Relaxed structures from a DFT study of the N-terminated rock-salt TaN(111) / CsCl-type NiAl(110) junction

They can include metastable forms and reference structures, such as a clean host or a free molecule. Learned potentials proposed many of the starting structures, and made any amorphous part.

The stack (Al39N44Ni39Ta44), relaxed in r2SCAN under constraints:
166
Lattice="8.1626 0 0 0.2938 11.3244 0 0 0 32" pbc="T T F"
Ta 1.582 0.407 6.5
Ta 6.803 1.437 6.5
Ta 3.861 2.466 6.5
Ta 0.92 3.496 6.5
Ta 6.141 4.525 6.5
Ta 3.199 5.555 6.5
Ta 0.258 6.584 6.5
Ta 5.479 7.614 6.5
Ta 2.537 8.643 6.5
Ta 7.758 9.673 6.5
Ta 4.817 10.702 6.5
N 3.342 0.742 7.765
N 0.4 1.772 7.765
N 5.621 2.801 7.765
N 2.68 3.831 7.765
N 7.901 4.86 7.765
N 4.959 5.89 7.765
N 2.018 6.919 7.765
N 7.239 7.949 7.765
N 4.297 8.978 7.765
N 1.356 10.008 7.765
N 6.577 11.037 7.765
Ta 8.044 0.048 9.03
Ta 5.102 1.077 9.03
Ta 2.16 2.107 9.03
Ta 7.382 3.136 9.03
Ta 4.44 4.166 9.03
Ta 1.499 5.195 9.03
Ta 6.72 6.225 9.03
Ta 3.778 7.254 9.03
Ta 0.837 8.284 9.03
Ta 6.058 9.313 9.03
Ta 3.116 10.343 9.03
N 1.641 0.383 10.296
N 6.862 1.413 10.296
N 3.921 2.442 10.296
N 0.979 3.472 10.296
N 6.2 4.501 10.296
N 3.259 5.531 10.296
N 0.317 6.56 10.296
N 5.538 7.59 10.296
N 2.597 8.619 10.296
N 7.818 9.649 10.296
N 4.876 10.678 10.296
Ta 3.401 0.718 11.561
Ta 0.46 1.748 11.561
Ta 5.681 2.777 11.561
Ta 2.739 3.807 11.561
Ta 7.961 4.836 11.561
Ta 5.019 5.866 11.561
Ta 2.077 6.895 11.561
Ta 7.299 7.925 11.561
Ta 4.357 8.954 11.561
Ta 1.416 9.984 11.561
Ta 6.637 11.013 11.561
N 8.103 0.024 12.826
N 5.162 1.053 12.826
N 2.22 2.083 12.826
N 7.441 3.112 12.826
N 4.5 4.142 12.826
N 1.558 5.171 12.826
N 6.779 6.201 12.826
N 3.838 7.23 12.826
N 0.896 8.26 12.826
N 6.117 9.289 12.826
N 3.176 10.319 12.826
Ta 1.761 0.397 14.038
Ta 1.014 3.454 14.006
Ta 5.599 7.564 14.015
Ta 4.926 10.697 14
Ta 6.937 1.357 14.097
Ta 3.374 5.503 14.12
Ta 0.273 6.526 14.145
Ta 7.825 9.675 14.117
Ta 6.202 4.492 14.225
Ta 2.76 8.592 14.191
Ta 3.878 2.586 14.259
N 1.48 9.976 15.032
N 3.475 0.7 15.112
N 2.088 6.873 15.129
N 7.328 7.946 15.143
N 0.55 1.726 15.151
N 5.741 2.735 15.296
N 2.649 3.88 15.345
N 8.092 4.791 15.271
N 5.043 5.929 15.34
N 4.471 8.976 15.254
N 6.62 10.968 15.251
Al 1.34 4.352 16.785
Al 5.551 9.985 16.767
Al 1.081 1.547 16.942
Al 5.41 1.791 16.937
Ni 5.502 4.381 16.874
Ni 7.689 5.812 16.935
Al 1.614 7.154 16.93
Al 1.471 10.015 16.9
Ni 7.197 0.024 17.011
Ni 3.273 0.284 16.979
Ni 3.22 2.89 16.993
Al 5.391 6.903 16.974
Ni 7.535 8.411 16.983
Ni 3.564 8.687 17.009
Ni 1.158 0.114 18.837
Ni 5.275 0.131 18.81
Ni 1.271 2.996 18.84
Al 7.387 4.304 18.785
Al 3.416 4.41 18.82
Ni 1.378 5.722 18.844
Ni 1.468 8.589 18.834
Ni 5.516 8.568 18.814
Al 7.337 1.536 18.914
Al 3.461 7.175 18.93
Al 7.574 9.963 18.926
Al 3.514 10.069 18.93
Al 3.268 1.548 18.975
Ni 5.329 2.982 18.973
Ni 5.463 5.725 19.012
Al 7.532 7.141 18.966
Ni 7.333 0.1 20.929
Al 1.241 1.525 20.918
Al 5.328 1.515 20.931
Ni 7.415 2.95 20.9
Ni 3.318 2.96 20.934
Al 1.319 4.353 20.921
Ni 7.481 5.74 20.928
Ni 3.387 5.759 20.914
Al 1.397 7.182 20.92
Al 5.477 7.192 20.942
Ni 3.472 8.609 20.938
Al 1.466 10.014 20.914
Al 5.55 10.015 20.905
Ni 3.259 0.109 20.966
Al 5.401 4.347 20.989
Ni 7.545 8.593 20.958
Ni 1.212 0.105 22.963
Ni 5.294 0.105 22.963
Al 3.29 1.521 22.963
Al 7.371 1.521 22.963
Ni 1.286 2.936 22.963
Ni 5.367 2.936 22.963
Al 3.363 4.352 22.963
Al 7.445 4.352 22.963
Ni 1.359 5.767 22.963
Ni 5.441 5.767 22.963
Al 3.437 7.183 22.963
Al 7.518 7.183 22.963
Ni 1.433 8.599 22.963
Ni 5.514 8.599 22.963
Al 3.51 10.014 22.963
Al 7.591 10.014 22.963
Ni 3.253 0.105 24.996
Ni 7.334 0.105 24.996
Al 1.249 1.521 24.996
Al 5.33 1.521 24.996
Ni 3.326 2.936 24.996
Ni 7.408 2.936 24.996
Al 1.323 4.352 24.996
Al 5.404 4.352 24.996
Ni 3.4 5.767 24.996
Ni 7.481 5.767 24.996
Al 1.396 7.183 24.996
Al 5.477 7.183 24.996
Ni 3.473 8.599 24.996
Ni 7.555 8.599 24.996
Al 1.469 10.014 24.996
Al 5.551 10.014 24.996

The stack (Al37N44Ni37Ta44), relaxed in r2SCAN under constraints:
162
Lattice="8.1626 0 0 0.2938 11.3244 0 0 0 32" pbc="T T F"
Ta 1.582 0.407 6.5
Ta 6.803 1.437 6.5
Ta 3.861 2.466 6.5
Ta 0.92 3.496 6.5
Ta 6.141 4.525 6.5
Ta 3.199 5.555 6.5
Ta 0.258 6.584 6.5
Ta 5.479 7.614 6.5
Ta 2.537 8.643 6.5
Ta 7.758 9.673 6.5
Ta 4.817 10.702 6.5
N 3.342 0.742 7.765
N 0.4 1.772 7.765
N 5.621 2.801 7.765
N 2.68 3.831 7.765
N 7.901 4.86 7.765
N 4.959 5.89 7.765
N 2.018 6.919 7.765
N 7.239 7.949 7.765
N 4.297 8.978 7.765
N 1.356 10.008 7.765
N 6.577 11.037 7.765
Ta 8.044 0.048 9.03
Ta 5.102 1.077 9.03
Ta 2.16 2.107 9.03
Ta 7.382 3.136 9.03
Ta 4.44 4.166 9.03
Ta 1.499 5.195 9.03
Ta 6.72 6.225 9.03
Ta 3.778 7.254 9.03
Ta 0.837 8.284 9.03
Ta 6.058 9.313 9.03
Ta 3.116 10.343 9.03
N 1.641 0.383 10.296
N 6.862 1.413 10.296
N 3.921 2.442 10.296
N 0.979 3.472 10.296
N 6.2 4.501 10.296
N 3.259 5.531 10.296
N 0.317 6.56 10.296
N 5.538 7.59 10.296
N 2.597 8.619 10.296
N 7.818 9.649 10.296
N 4.876 10.678 10.296
Ta 3.401 0.718 11.561
Ta 0.46 1.748 11.561
Ta 5.681 2.777 11.561
Ta 2.739 3.807 11.561
Ta 7.961 4.836 11.561
Ta 5.019 5.866 11.561
Ta 2.077 6.895 11.561
Ta 7.299 7.925 11.561
Ta 4.357 8.954 11.561
Ta 1.416 9.984 11.561
Ta 6.637 11.013 11.561
N 8.103 0.024 12.826
N 5.162 1.053 12.826
N 2.22 2.083 12.826
N 7.441 3.112 12.826
N 4.5 4.142 12.826
N 1.558 5.171 12.826
N 6.779 6.201 12.826
N 3.838 7.23 12.826
N 0.896 8.26 12.826
N 6.117 9.289 12.826
N 3.176 10.319 12.826
Ta 7.872 9.634 13.947
Ta 3.949 2.427 14.01
Ta 6.272 4.468 13.99
Ta 4.931 10.682 13.962
Ta 1.719 0.356 14.142
Ta 1.245 3.476 14.142
Ta 3.243 5.505 14.106
Ta 2.601 8.593 14.08
Ta 0.392 6.465 14.175
Ta 6.929 1.422 14.457
Ta 5.541 7.472 14.567
N 2.119 6.901 15.088
N 7.394 7.885 15.093
N 4.317 9.031 15.136
N 6.67 10.94 15.069
N 3.479 0.719 15.173
N 0.594 1.747 15.175
N 5.682 2.824 15.161
N 8.045 4.749 15.205
N 1.425 9.929 15.197
N 2.947 3.796 15.33
N 5.056 5.654 15.303
Al 4.268 4.141 16.689
Al 4.121 0.932 16.908
Ni 0.157 1.272 16.918
Al 8.044 4.095 16.95
Ni 4.86 6.603 16.947
Ni 6.912 8.159 16.895
Al 4.718 9.203 16.946
Al 0.607 9.75 16.884
Ni 6.101 2.459 16.98
Ni 6.566 10.974 16.964
Al 2.307 6.71 18.644
Al 2.082 1.078 18.75
Ni 4.153 2.52 18.732
Al 2.189 3.907 18.811
Al 6.437 6.704 18.768
Ni 0.401 8.152 18.832
Ni 4.482 10.877 18.784
Al 6.276 1.069 18.887
Ni 0.099 2.606 18.898
Al 6.213 3.926 18.884
Ni 0.251 5.322 18.928
Ni 4.206 5.289 18.899
Ni 4.364 8.017 18.939
Al 2.453 9.536 18.873
Al 6.529 9.517 18.901
Ni 0.414 10.974 18.881
Al 4.197 1.058 20.828
Ni 2.205 2.471 20.841
Al 0.131 1.078 20.884
Ni 6.276 2.479 20.901
Al 0.195 3.903 20.916
Al 4.258 3.875 20.881
Ni 2.265 5.318 20.87
Ni 6.358 5.324 20.855
Al 0.274 6.744 20.882
Al 4.345 6.696 20.917
Ni 2.339 8.104 20.861
Ni 6.418 8.115 20.886
Al 4.425 9.543 20.884
Al 0.362 9.551 20.885
Ni 2.426 10.994 20.851
Ni 6.506 10.97 20.887
Al 2.169 1.059 22.909
Al 6.25 1.059 22.909
Ni 0.165 2.475 22.909
Ni 4.246 2.475 22.909
Al 2.242 3.89 22.909
Al 6.323 3.89 22.909
Ni 0.238 5.306 22.909
Ni 4.319 5.306 22.909
Al 2.316 6.721 22.909
Al 6.397 6.721 22.909
Ni 0.312 8.137 22.909
Ni 4.393 8.137 22.909
Al 2.389 9.553 22.909
Al 6.47 9.553 22.909
Ni 0.385 10.968 22.909
Ni 4.466 10.968 22.909
Al 0.128 1.059 24.942
Al 4.209 1.059 24.942
Ni 2.205 2.475 24.942
Ni 6.287 2.475 24.942
Al 0.201 3.89 24.942
Al 4.283 3.89 24.942
Ni 2.279 5.306 24.942
Ni 6.36 5.306 24.942
Al 0.275 6.721 24.942
Al 4.356 6.721 24.942
Ni 2.352 8.137 24.942
Ni 6.434 8.137 24.942
Al 0.348 9.553 24.942
Al 4.43 9.553 24.942
Ni 2.426 10.968 24.942
Ni 6.507 10.968 24.942

The stack (Al36N44Ni36Ta44), relaxed in r2SCAN under constraints:
160
Lattice="8.1626 0 0 0.2938 11.3244 0 0 0 32" pbc="T T F"
Ta 1.582 0.407 6.5
Ta 6.803 1.437 6.5
Ta 3.861 2.466 6.5
Ta 0.92 3.496 6.5
Ta 6.141 4.525 6.5
Ta 3.199 5.555 6.5
Ta 0.258 6.584 6.5
Ta 5.479 7.614 6.5
Ta 2.537 8.643 6.5
Ta 7.758 9.673 6.5
Ta 4.817 10.702 6.5
N 3.342 0.742 7.765
N 0.4 1.772 7.765
N 5.621 2.801 7.765
N 2.68 3.831 7.765
N 7.901 4.86 7.765
N 4.959 5.89 7.765
N 2.018 6.919 7.765
N 7.239 7.949 7.765
N 4.297 8.978 7.765
N 1.356 10.008 7.765
N 6.577 11.037 7.765
Ta 8.044 0.048 9.03
Ta 5.102 1.077 9.03
Ta 2.16 2.107 9.03
Ta 7.382 3.136 9.03
Ta 4.44 4.166 9.03
Ta 1.499 5.195 9.03
Ta 6.72 6.225 9.03
Ta 3.778 7.254 9.03
Ta 0.837 8.284 9.03
Ta 6.058 9.313 9.03
Ta 3.116 10.343 9.03
N 1.641 0.383 10.296
N 6.862 1.413 10.296
N 3.921 2.442 10.296
N 0.979 3.472 10.296
N 6.2 4.501 10.296
N 3.259 5.531 10.296
N 0.317 6.56 10.296
N 5.538 7.59 10.296
N 2.597 8.619 10.296
N 7.818 9.649 10.296
N 4.876 10.678 10.296
Ta 3.401 0.718 11.561
Ta 0.46 1.748 11.561
Ta 5.681 2.777 11.561
Ta 2.739 3.807 11.561
Ta 7.961 4.836 11.561
Ta 5.019 5.866 11.561
Ta 2.077 6.895 11.561
Ta 7.299 7.925 11.561
Ta 4.357 8.954 11.561
Ta 1.416 9.984 11.561
Ta 6.637 11.013 11.561
N 8.103 0.024 12.826
N 5.162 1.053 12.826
N 2.22 2.083 12.826
N 7.441 3.112 12.826
N 4.5 4.142 12.826
N 1.558 5.171 12.826
N 6.779 6.201 12.826
N 3.838 7.23 12.826
N 0.896 8.26 12.826
N 6.117 9.289 12.826
N 3.176 10.319 12.826
Ta 3.946 2.426 13.988
Ta 2.63 8.581 14.037
Ta 7.817 9.693 14.031
Ta 4.946 10.675 13.954
Ta 3.24 5.526 14.06
Ta 1.751 0.383 14.218
Ta 6.234 4.301 14.176
Ta 0.372 6.453 14.216
Ta 6.804 1.587 14.275
Ta 1.098 3.457 14.251
Ta 5.52 7.441 14.552
N 7.995 4.795 15.106
N 2.103 6.908 15.062
N 7.385 7.89 15.054
N 4.339 9.019 15.127
N 6.644 11.026 15.073
N 3.493 0.706 15.205
N 0.512 1.72 15.181
N 1.456 9.928 15.156
N 2.855 3.806 15.264
N 4.98 5.638 15.31
N 5.466 2.733 15.51
Al 4.345 4.079 16.53
Al 4.636 1.198 16.654
Ni 0.34 1.153 16.921
Ni 4.958 6.619 16.941
Ni 7.019 8.141 16.869
Al 4.832 9.228 16.915
Al 0.791 9.685 16.881
Ni 6.778 10.866 16.938
Al 2.348 1.021 18.623
Al 2.594 6.644 18.592
Ni 4.739 11.014 18.634
Al 6.553 1.083 18.737
Ni 4.418 2.458 18.693
Al 2.4 3.822 18.71
Al 6.592 3.853 18.727
Al 6.66 6.629 18.701
Ni 4.491 5.092 18.761
Ni 0.632 8.083 18.76
Al 2.708 9.502 18.8
Ni 0.397 2.483 18.897
Ni 0.49 5.266 18.883
Ni 4.631 7.994 18.902
Al 6.733 9.472 18.868
Ni 0.637 10.926 18.859
Al 0.384 1.022 20.829
Al 4.457 1.011 20.753
Ni 2.458 2.417 20.786
Ni 6.524 2.428 20.798
Al 4.525 3.814 20.801
Al 0.449 3.854 20.834
Ni 2.534 5.244 20.786
Ni 6.604 5.252 20.795
Al 4.594 6.617 20.811
Al 0.532 6.679 20.793
Ni 6.658 8.05 20.822
Ni 2.605 8.056 20.779
Al 0.612 9.487 20.813
Al 4.681 9.525 20.791
Ni 6.769 10.943 20.809
Ni 2.682 10.953 20.768
Al 2.425 1.005 22.827
Al 6.506 1.005 22.827
Ni 0.421 2.42 22.827
Ni 4.502 2.42 22.827
Al 2.498 3.836 22.827
Al 6.58 3.836 22.827
Ni 0.494 5.251 22.827
Ni 4.576 5.251 22.827
Al 2.572 6.667 22.827
Al 6.653 6.667 22.827
Ni 0.568 8.083 22.827
Ni 4.649 8.083 22.827
Al 2.645 9.498 22.827
Al 6.726 9.498 22.827
Ni 0.641 10.914 22.827
Ni 4.723 10.914 22.827
Al 0.384 1.005 24.859
Al 4.466 1.005 24.859
Ni 2.462 2.42 24.859
Ni 6.543 2.42 24.859
Al 0.458 3.836 24.859
Al 4.539 3.836 24.859
Ni 2.535 5.251 24.859
Ni 6.616 5.251 24.859
Al 0.531 6.667 24.859
Al 4.612 6.667 24.859
Ni 2.608 8.083 24.859
Ni 6.69 8.083 24.859
Al 0.605 9.498 24.859
Al 4.686 9.498 24.859
Ni 2.682 10.914 24.859
Ni 6.763 10.914 24.859

The stack (Al40N44Ni40Ta44), relaxed in r2SCAN under constraints:
168
Lattice="8.1626 0 0 0.2938 11.3244 0 0 0 32" pbc="T T F"
Ta 1.582 0.407 6.5
Ta 6.803 1.437 6.5
Ta 3.861 2.466 6.5
Ta 0.92 3.496 6.5
Ta 6.141 4.525 6.5
Ta 3.199 5.555 6.5
Ta 0.258 6.584 6.5
Ta 5.479 7.614 6.5
Ta 2.537 8.643 6.5
Ta 7.758 9.673 6.5
Ta 4.817 10.702 6.5
N 3.342 0.742 7.765
N 0.4 1.772 7.765
N 5.621 2.801 7.765
N 2.68 3.831 7.765
N 7.901 4.86 7.765
N 4.959 5.89 7.765
N 2.018 6.919 7.765
N 7.239 7.949 7.765
N 4.297 8.978 7.765
N 1.356 10.008 7.765
N 6.577 11.037 7.765
Ta 8.044 0.048 9.03
Ta 5.102 1.077 9.03
Ta 2.16 2.107 9.03
Ta 7.382 3.136 9.03
Ta 4.44 4.166 9.03
Ta 1.499 5.195 9.03
Ta 6.72 6.225 9.03
Ta 3.778 7.254 9.03
Ta 0.837 8.284 9.03
Ta 6.058 9.313 9.03
Ta 3.116 10.343 9.03
N 1.641 0.383 10.296
N 6.862 1.413 10.296
N 3.921 2.442 10.296
N 0.979 3.472 10.296
N 6.2 4.501 10.296
N 3.259 5.531 10.296
N 0.317 6.56 10.296
N 5.538 7.59 10.296
N 2.597 8.619 10.296
N 7.818 9.649 10.296
N 4.876 10.678 10.296
Ta 3.401 0.718 11.561
Ta 0.46 1.748 11.561
Ta 5.681 2.777 11.561
Ta 2.739 3.807 11.561
Ta 7.961 4.836 11.561
Ta 5.019 5.866 11.561
Ta 2.077 6.895 11.561
Ta 7.299 7.925 11.561
Ta 4.357 8.954 11.561
Ta 1.416 9.984 11.561
Ta 6.637 11.013 11.561
N 8.103 0.024 12.826
N 5.162 1.053 12.826
N 2.22 2.083 12.826
N 7.441 3.112 12.826
N 4.5 4.142 12.826
N 1.558 5.171 12.826
N 6.779 6.201 12.826
N 3.838 7.23 12.826
N 0.896 8.26 12.826
N 6.117 9.289 12.826
N 3.176 10.319 12.826
Ta 6.914 1.367 14.028
Ta 3.278 5.488 14.025
Ta 3.877 2.506 14.13
Ta 1.074 3.419 14.127
Ta 2.631 8.65 14.083
Ta 7.883 9.662 14.054
Ta 4.95 10.608 14.106
Ta 1.598 0.47 14.191
Ta 0.483 6.55 14.176
Ta 5.443 7.805 14.249
Ta 6.09 4.562 14.281
N 5.737 2.763 15.117
N 7.94 4.822 15.078
N 4.98 5.973 15.148
N 7.359 7.892 15.05
N 1.447 9.993 15.183
N 6.717 11.02 15.25
N 3.423 0.736 15.287
N 2.2 6.901 15.285
N 0.411 1.715 15.355
N 2.72 3.85 15.382
N 4.257 9.074 15.497
Al 3.389 7.706 16.848
Al 3.565 10.546 16.822
Al 7.566 4.841 16.945
Al 7.483 7.706 16.929
Al 3.382 1.888 16.98
Al 7.476 2.001 16.982
Ni 5.491 3.289 16.992
Al 3.407 4.74 17.002
Ni 5.392 6.15 17.02
Ni 1.383 6.396 17.036
Ni 1.422 9.32 17.044
Al 7.526 10.511 16.974
Ni 1.21 0.6 17.136
Ni 1.428 3.358 17.083
Ni 5.4 0.574 17.213
Ni 5.447 9.027 17.168
Ni 7.492 3.427 18.923
Ni 3.414 6.271 18.894
Ni 7.519 6.255 18.884
Ni 3.448 9.087 18.92
Ni 7.537 9.078 18.93
Ni 3.275 0.533 18.951
Ni 7.372 0.59 18.991
Ni 3.392 3.37 18.971
Al 5.447 4.802 19
Al 1.381 4.853 18.983
Al 5.478 7.618 19.027
Al 1.406 7.714 18.996
Al 1.307 1.999 19.064
Al 5.38 2.002 19.067
Al 1.485 10.507 19.076
Al 5.554 10.471 19.075
Al 3.32 1.986 21.031
Al 7.405 2.014 21.029
Ni 1.317 3.437 21.041
Ni 5.387 3.429 21.047
Al 3.393 4.835 21.003
Al 7.481 4.84 20.999
Ni 5.465 6.234 21.04
Ni 1.404 6.252 21.027
Al 7.549 7.649 21.003
Al 3.466 7.658 21.004
Al 3.54 10.481 21.03
Al 7.619 10.48 21.031
Ni 1.231 0.583 21.063
Ni 5.337 0.581 21.066
Ni 1.468 9.06 21.055
Ni 5.549 9.052 21.059
Ni 3.284 0.581 23.062
Ni 7.365 0.581 23.062
Al 1.28 1.997 23.062
Al 5.361 1.997 23.062
Ni 3.357 3.412 23.062
Ni 7.439 3.412 23.062
Al 1.354 4.828 23.062
Al 5.435 4.828 23.062
Ni 3.431 6.243 23.062
Ni 7.512 6.243 23.062
Al 1.427 7.659 23.062
Al 5.508 7.659 23.062
Ni 3.504 9.075 23.062
Ni 7.586 9.075 23.062
Al 1.5 10.49 23.062
Al 5.582 10.49 23.062
Ni 1.243 0.581 25.094
Ni 5.325 0.581 25.094
Al 3.321 1.997 25.094
Al 7.402 1.997 25.094
Ni 1.317 3.412 25.094
Ni 5.398 3.412 25.094
Al 3.394 4.828 25.094
Al 7.475 4.828 25.094
Ni 1.39 6.243 25.094
Ni 5.472 6.243 25.094
Al 3.468 7.659 25.094
Al 7.549 7.659 25.094
Ni 1.464 9.075 25.094
Ni 5.545 9.075 25.094
Al 3.541 10.49 25.094
Al 7.622 10.49 25.094
